Within r2SCAN with HSE06 band edges, Co on Be's site in wurtzite BeO [P63mc] (in the growth that favours it most, with chemical potentials relative to the elements of 0 eV for Co and -3.52 eV for Be) (remark: not checked against measurements) is found to have an E_form at the VBM (q = +2) of -1.52 eV, an E_form at the VBM (q = +1) of -0.94 eV, an E_form at the VBM (q = 0) of 1.40 eV, an E_form at the VBM (q = -1) of 7.84 eV, an E_form at the VBM (q = -2) of 16.38 eV and a formation energy with the Fermi level at midgap of 1.40 eV.

The Y_Sc defect in Al7ScN8 [Cm, No. 8] (atomically ordered alloy, growth limit most favourable to defect formation, yttrium and scandium chemical potentials of -2.89 and -3.33 eV, respectively, measured from the elements) was studied in r2SCAN with HSE06 band edges + a polaron self-interaction correction (remark: the host itself is unstable; the chemical potentials are unsure; not checked against measurements), where its E_form at the VBM (q = +1) equals 0.26 eV.

Within r2SCAN with HSE06 band edges + a polaron self-interaction correction, the In_Si defect in Si2CN4 [Aea2, No. 41] (μ_In = -0.23 eV and μ_Si = -2.98 eV, referenced to the elements) (remark: the host itself is unstable; the chemical potentials are unsure; not converged with the cell's size; not checked against measurements) is found to have an E_form at the VBM (q = 0) of 2.40 eV.

The Hf_Si defect in zinc-blende GeSi (under the most favourable growth conditions for the dopant, Δμ_Hf = -1.72 eV and Δμ_Si = 0 eV relative to the elemental phases) was studied in r2SCAN with HSE06 band edges (remark: the defect may not keep this charge in a larger cell; not checked against measurements), where its E_form at the VBM (q = +2) equals 4.12 eV and its E_form at the VBM (q = -2) equals 6.77 eV.

The Ru_In defect in zinc-blende InP [F-43m, No. 216] (under the most favourable growth conditions for the dopant, Δμ_Ru = -0.78 eV and Δμ_In = -0.05 eV relative to the elemental phases) was studied in r2SCAN+rVV10 with HSE06 band edges (remark: not checked against measurements), where its E_form at the VBM (q = +1) equals 1.77 eV, its E_form at the VBM (q = 0) equals 2.66 eV, its E_form at the VBM (q = -1) equals 4.07 eV and its formation energy with the Fermi level at midgap equals 2.48 eV.

Within r2SCAN with HSE06 band edges, the Sn_Ti defect in tetragonal perovskite TiBaO3 (under the most favourable growth conditions for the dopant, Δμ_Sn = 0 eV and Δμ_Ti = -4.7 eV relative to the elemental phases) (remark: the perfect host is probably unstable at 0 K; not checked against measurements) is found to have an E_form at the VBM (q = 0) of 0.11 eV and a formation energy with the Fermi level at midgap of 0.11 eV.

Within r2SCAN with HSE06 band edges, Cl on O's site in ZrO2 [P42/nmc] (in the growth that favours it most, with chemical potentials relative to the elements of -2.7 eV for Cl and -5.34 eV for O) (remark: not checked against measurements) is found to have an E_form at the VBM (q = +1) of -1.61 eV, an E_form at the VBM (q = -1) of 8.67 eV and a formation energy with the Fermi level at midgap of 1.24 eV.

Within HSE06 hybrid DFT, Ta on Hf's site in HfZrO4 [P21] (an ordered alloy, with the pure elements as reservoirs) (remark: a hybrid suits this metal reservoir poorly; not checked against measurements) is found to have an E_form at the VBM (q = -3) of 18.85 eV.

Within r2SCAN+rVV10 with HSE06 band edges, the P_i defect in hexagonal BN (best-case growth conditions for incorporation, μ_P = 0 eV with the elemental standard state as zero) (remark: a lower state may be missing; not checked against measurements) is found to have an E_form at the VBM (q = +1) of 3.61 eV, an E_form at the VBM (q = 0) of 5.53 eV, an E_form at the VBM (q = -1) of 8.43 eV, an E_form at the VBM (q = -2) of 13.38 eV and a formation energy with the Fermi level at midgap of 5.53 eV.

Within r2SCAN+rVV10 with HSE06 band edges, the Cl_S defect in 3R-MoS2 [R3m, No. 160] (3a site, 3-fold coordinated by Mo, average neighbour distance 2.40 Å, at the chemical potentials giving the lowest formation energy, μ_Cl = -1.92 eV and μ_S = -1.49 eV referenced to the elements) (remark: not checked against measurements) is found to have an E_form at the VBM (q = +1) of 0.50 eV, an E_form at the VBM (q = 0) of 1.45 eV, an E_form at the VBM (q = -1) of 2.85 eV and a formation energy with the Fermi level at midgap of 1.21 eV.

The Zn_Al defect in w-AlN (under the most favourable growth conditions for the dopant, Δμ_Zn = 0 eV and Δμ_Al = -2.23 eV relative to the elemental phases) was studied in r2SCAN with HSE06 band edges (remark: not checked against measurements), where its E_form at the VBM (q = -1) equals 3.85 eV and its formation energy with the Fermi level at midgap equals 1.05 eV.

Within r2SCAN with HSE06 band edges + a polaron self-interaction correction, Cd on Ga's site in ZnInGaO4 [R3m] (in the growth that favours it most, with chemical potentials relative to the elements of -1.54 eV for Cd and -3.76 eV for Ga) (remark: not converged with the cell's size; not checked against measurements) is found to have an E_form at the VBM (q = 0) of 1.96 eV.

Within HSE06 hybrid DFT, the K_C defect in 3C-SiC [F-43m, No. 216] (μi = μi(pure element) for every species) (remark: not checked against measurements) is found to have an E_form at the VBM (q = 0) of 11.91 eV.

Within r2SCAN with HSE06 band edges, the P_F defect in rhombohedral YOF [R-3m, No. 166] (under the most favourable growth conditions for the dopant, Δμ_P = -0.05 eV and Δμ_F = -4.93 eV relative to the elemental phases) (remark: not checked against measurements) is found to have an E_form at the VBM (q = +2) of -1.67 eV, an E_form at the VBM (q = +1) of 1.84 eV, an E_form at the VBM (q = 0) of 5.19 eV, an E_form at the VBM (q = -1) of 9.14 eV, an E_form at the VBM (q = -2) of 13.31 eV and a formation energy with the Fermi level at midgap of 4.97 eV.

Within r2SCAN with HSE06 band edges, the Mo_Al defect in Al7BN8 [Cm, No. 8] (at the 4b lattice site of an ordered alloy, with 4 nitrogen neighbours averaging 1.90 Å from the site, grown to favour this defect most, with molybdenum at a chemical potential of 0 eV and aluminum at -2.17 eV, taking the pure elements as zero) (remark: the host itself is unstable; the chemical potentials are unsure; an unsure finite-size correction; not checked against measurements) is found to have an E_form at the VBM (q = +3) of -4.51 eV.

Ti on Si's site in diamond cubic Si [Fd-3m] (in the growth that favours it most, with chemical potentials relative to the elements of -1.66 eV for Ti and 0 eV for Si) was studied in r2SCAN with HSE06 band edges (remark: not checked against measurements), where its E_form at the VBM (q = +2) equals 4.44 eV, its E_form at the VBM (q = 0) equals 3.76 eV, its E_form at the VBM (q = -1) equals 5.39 eV, its E_form at the VBM (q = -2) equals 6.89 eV and its formation energy with the Fermi level at midgap equals 3.76 eV.

Within r2SCAN with HSE06 band edges, the P_i defect in baddeleyite-type HfO2 (best-case growth conditions for incorporation, μ_P = 0 eV with the elemental standard state as zero) (remark: a lower state may be missing; not checked against measurements) is found to have an E_form at the VBM (q = -3) of 18.23 eV and a formation energy with the Fermi level at midgap of 2.83 eV.

Within r2SCAN+rVV10 with HSE06 band edges, the C_Te defect in rhombohedral Sb2Te3 [R-3m, No. 166] (Wyckoff position 6c, coordinated by 3 Sb at an average distance of 3.00 Å, most favourable growth conditions, Δμ_C = 0 eV and Δμ_Te = -0.22 eV relative to the elemental phases) (remark: an unsure finite-size correction; not checked against measurements) is found to have an E_form at the VBM (q = -2) of 3.85 eV and a formation energy with the Fermi level at midgap of 3.42 eV.

The N_O defect in anatase (TiO2) (under the most favourable growth conditions for the dopant, Δμ_N = -1.03 eV and Δμ_O = -3.57 eV relative to the elemental phases) was studied in r2SCAN with HSE06 band edges (remark: an unsure finite-size correction; not checked against measurements), where its E_form at the VBM (q = +5) equals -6.99 eV.

The Fe_i defect in α-Si3N4 (μi = μi(pure element) for every species) was studied in HSE06 hybrid DFT (remark: a lower state may be missing; a hybrid suits this metal reservoir poorly; not checked against measurements), where its E_form at the VBM (q = -4) equals 25.28 eV.

Within r2SCAN+rVV10 with HSE06 band edges, the O_Se defect in GeAsSe [Pnna, No. 52] (under the most favourable growth conditions for the dopant, Δμ_O = -2.77 eV and Δμ_Se = -0.43 eV relative to the elemental phases) (remark: not checked against measurements) is found to have an E_form at the VBM (q = 0) of 0.80 eV, an E_form at the VBM (q = -2) of 5.14 eV and a formation energy with the Fermi level at midgap of 0.80 eV.

As on N's site in GaAl7N8 [Cm] (an ordered alloy, on the 2a site with 3 Al + 1 Ga neighbours at a mean 1.91 Å, in the growth that favours it most, with chemical potentials relative to the elements of -0.9 eV for As and -1.3 eV for N) was studied in r2SCAN with HSE06 band edges (remark: not checked against measurements), where its E_form at the VBM (q = +2) equals 3.15 eV, its E_form at the VBM (q = 0) equals 5.03 eV, its E_form at the VBM (q = -1) equals 10.52 eV, its E_form at the VBM (q = -2) equals 16.48 eV and its formation energy with the Fermi level at midgap equals 5.03 eV.

The Au_Zr defect in ZrPbO3 [Pbam, No. 55] (under the most favourable growth conditions for the dopant, Δμ_Au = 0 eV and Δμ_Zr = -9.04 eV relative to the elemental phases) was studied in r2SCAN with HSE06 band edges (remark: not checked against measurements), where its E_form at the VBM (q = +1) equals 1.76 eV, its E_form at the VBM (q = 0) equals 3.02 eV, its E_form at the VBM (q = -1) equals 4.18 eV, its E_form at the VBM (q = -2) equals 5.76 eV, its E_form at the VBM (q = -3) equals 6.87 eV and its formation energy with the Fermi level at midgap equals 1.08 eV.

Within r2SCAN+rVV10 with HSE06 band edges, the Si_S defect in hexagonal CdS (under the most favourable growth conditions for the dopant, Δμ_Si = 0 eV and Δμ_S = -1.57 eV relative to the elemental phases) (remark: not checked against measurements) is found to have an E_form at the VBM (q = +3) of 0.35 eV, an E_form at the VBM (q = +2) of 0.94 eV, an E_form at the VBM (q = +1) of 1.94 eV, an E_form at the VBM (q = 0) of 2.95 eV, an E_form at the VBM (q = -1) of 4.46 eV and an E_form at the VBM (q = -2) of 6.69 eV.